Within r2SCAN ΔSCF on r2SCAN+rVV10 geometries, a Ti atom (in C9H21O3Ti; bonded to 3 O, and to O of the surface) of the adsorbed product of the step O-H* + Ti(OiPr)4 → O-Ti(OiPr)3* + iPrOH on ZnO(10-10) (wurtzite), hydroxylated, with 3.0 terminal OH/nm², 3.0 bridging OH/nm² and 3.0 H2O/nm² (adsorbate coverage of 0.75 per nm²) (remark: not checked against measurements; the product may have lower forms; less sure for a transition metal in a compound) is found to have an initial-state part of the Ti 2p3/2 shift (relative to Ti bonded to 4 O in gaseous Ti(OiPr)4) of -0.16 eV.
A Ti atom (bonded to 4 Cl, and to O of the surface) of intact adsorbed TiCl4 on hydroxylated anatase TiO2(001) surface (4.7 terminal OH/nm²) (adsorbate coverage of 0.78 per nm²) was studied in r2SCAN ΔSCF on r2SCAN+rVV10 geometries (remark: its lab check passed, but had no case like this; the real surface's full reconstruction is left out; a bond of the surface opens; less sure for a transition metal in a compound), where its initial-state part of the Ti 2p3/2 shift (relative to the substrate's own line) equals -0.10 eV.
Within r2SCAN ΔSCF on r2SCAN+rVV10 geometries, a Ti atom (bonded to 4 Cl, and to 2 N of the surface) of intact adsorbed TiCl4 on AlN(10-10) with one NH2 on each surface Al atom and one H on each surface N atom (adsorbate coverage of 1.08 per nm²) (remark: not checked against measurements; less sure for a transition metal in a compound) is found to have an initial-state part of the Ti 2p3/2 shift (relative to Ti bonded to 4 Cl in gaseous TiCl4) of -1.51 eV.